Computed values

We ran r2SCAN+rVV10 on AlN in the NaCl (B1) structure containing 16.7% beryllium and 16.7% tin on the metal sites (fully relaxed Al32Be8Sn8N48 supercell, one special quasi-random structure) (remark: this method missed its lab check) and found that its energy difference from the wurtzite phase, E − E_wurtzite is 419.3 meV per formula unit.
We ran r2SCAN meta-GGA on ZB BeO containing 8.33% zinc (cation basis) (fully relaxed Be44Zn4O48 supercell, one special quasi-random structure) (remark: not checked against measurements) and found that its energy difference from the wurtzite phase, E − E_wurtzite is 10.3 meV per formula unit.